Simulation summary

MgZnBe2Te4 (space group P21)
functional: r2SCAN+rVV10
shear modulus: 27 GPa
Young's modulus: 68 GPa

carborundum (space group Iba2)
functional: DFT-HSE06
magnetic moment: 0.00 μB per atom

CuZnVO4 (space group Imma)
functional: r2SCAN+U
remark: the magnetic order is undecided
largest atomic moment: 0.80 μB
magnetisation: 0.00 T
lead of parallel spins over the best other order: -15 meV per magnetic atom

Co3BeAl2 (space group P4/mmm), (101) surface, no spin
functional: DFT-r2SCAN
surface energy: 2.99 J/m²

(NH4)6Tl3Mg8RuF27 (space group P1)
functional: the study of doping limits (r2SCAN, against HSE06's band edges)
n-type doping limit below the conduction-band bottom: 4.17 eV
p-type doping limit above the valence-band top: -0.97 eV

Y3SbSe3 (space group I4132)
functional: r2SCAN+rVV10
formation energy: -1.94 eV per atom

CsGa(SeO4)2 (space group C2/m)
functional: DFT-HSE06
calculated least direct gap: 5.24 eV

BaTi15C12O6 (space group P-31m)
functional: DFT-r2SCAN
magnetic moment: 0.00 μB per atom

Ca16CuTi15O48 (space group P-1)
functional: r2SCANh
formation energy: -3.34 eV per atom

BaAg8S5 (space group P21/m)
functional: r2SCAN+rVV10
bulk modulus: 59 GPa

Cd21NiSe22 (space group P-1)
functional: DFT-HSE06
magnetic moment: 0.00 μB per atom

K3IrO5 (space group Immm)
functional: DFT-r2SCAN
mass that the first step gives off as O2: 4.1 %